DFT results

formula  symmetry  system  theory  remark  result
ZrVS4  Cm, monoclinic  keeping the ZrMoS4 lattice  rVV10  -  lowest Γ-point phonon frequency excluding acoustic modes (imaginary reported as negative) 85.76 cm⁻¹
Ni6SiSb  P4/mmm  -  DFT-r2SCAN  -  formation energy from the elements -0.2 eV atom⁻¹
ZrW2C  P63/mmc, hexagonal  -  r2SCAN+SOC  -  formation energy from the elements 0.1 eV atom⁻¹
InGa2TeSe2  P3m1, trigonal  (0001) biaxial strain, ε = +3.6%  rVV10  -  lowest Γ-point phonon frequency excluding acoustic modes (imaginary reported as negative) 16.84 cm⁻¹
ZrNi2In3  P6/mmm, hexagonal  -  DFT-r2SCAN  -  out-of-plane (c-axis) ρλ product 17.09 10⁻¹⁶ Ω m²
MgLu3O  Pm-3m, cubic  (111) biaxial strain, ε = +1%  DFT-PBEsol  without LO-TO splitting  top zone-centre optical mode 365 cm⁻¹
CaAl2O4  Cmcm, orthorhombic  -  DFT-r2SCAN  -  hole effective mass (harmonic mean over directions) 1.148 m₀
Sn2GeSe3  P3m1, trigonal  (11-20) biaxial strain, ε = -1.6%  SOGGA11  -  calculated band gap 0.0 eV